First-principles data

r2SCAN+rVV10 gives a Ti atom (in Br3Ti; bonded to 3 Br, and to 3 Ni and Si of the surface) of reacted TiBr4 (split into Br3Ti (on Ni and Si) and Br (on Si)) on bare NiSi(010), in the setting Pnma, whose b is the shortest axis (coverage 0.89 per nm²) (remark: the thin slab distorts; the surface is metastable, as it has a lower form; other products may be lower) a shortest Ti–Br bond of 2.42 Å, a distance from Ti to its farthest bonded Br neighbor of 2.72 Å, a closest Ti–Ni contact distance to the surface of 2.41 Å, a longest Ti–Ni(surf) bond length of 3.12 Å, an adsorbate–surface Ti–Si bond length of 2.45 Å and a height above the topmost non-hydrogen atom of the adsorbate-free surface of 1.8 Å.